Calculated properties

With r²SCAN+rVV10, we obtain for the reaction Si-CH3 + H2 → Si-H + CH4 of one molecule with one Si-CH3 bond in hydrogenated amorphous silicon carbide (SiC:H) with 42% H (modelled as Si40C44H60) (at one 1.86 Å bond picked as typical, with the attacked Si bonded to 4 C, and the leaving C to 3 H and 1 Si at angles of 107°, 113° and 114° to the bond, in the product) (remark: the glass is a bond-switching model) a distance from the attacked Si to the molecule's attacking H of 1.49 Å.
Calculations on the reaction Si-H + H2 → Si-H + H2 of one molecule with one Si-H bond in amorphous Si:H at 10 at.% H concentration (cell composition H₁₂Si₁₀₈) (at one 1.49 Å bond picked as typical, with the attacked Si bonded to 1 H and 3 Si, and the leaving H to 1 Si, in the product) with r²SCAN+rVV10 (remark: a learned potential made the glass) yield a distance from the attacked Si to the molecule's attacking H of 1.49 Å.